a-SiO2 with a surface OH coverage of 4.1 per nm², reaction O-H* + MoCl5 → O-MoCl4* + HCl at a full inhibitor layer of trimethoxy(phenyl)silane (bound by SiPh(OMe)3 + H* → SiC8H11O2* + CH4O; 2.1 per nm²), less one molecule per cell,, 1.45 nm² periodic slab model; HSE06-D3(BJ)//r2SCAN+rVV10 (remark: not checked against measurements; one patch of a glass that a learned potential made; the reference layer relaxed to a lower form; the slab has a lower form); transition-state energy relative to the separated reactants -0.03 eV; activation barrier relative to the adsorbed state 1.30 eV; TS energy on the inhibited surface relative to that on the uninhibited surface, each at its best site 0.48 eV; reaction energy before product desorption, relative to the separated reactants -1.02 eV; overall reaction energy, separated reactants to separated products -0.66 eV
amorphous InGaZnO4 surface at a coverage of 6.9 OH per nm², surface O atom (bonded to H and Ga, and to Si of the adsorbate; donating an H bond to O; 0.3 Å above the adsorbate-free surface's top heavy atom) beside intact adsorbed SiMe3Cl, surface coverage 0.86 nm⁻²; HSE06 ΔSCF on r2SCAN+rVV10 geometries (remark: its lab check passed, but had no case like this; one small patch, and a learned potential made the glass; the surface is metastable, as it has a lower form; partly dissociated, with a bond stretched by over 18%; at best metastable, as a reacted form is lower); O 1s XPS binding energy referred to the vacuum level of the surface before adsorption and calibrated to a single measured peak 537.48 eV; O 1s binding energy shift relative to the substrate peak 2.94 eV